## orthorhombic MgAu₂ in Cmmm
r²SCAN results
energy given off on taking up N2: 1.57 eV per molecule
mass that the first step takes up as N2: 0.7 %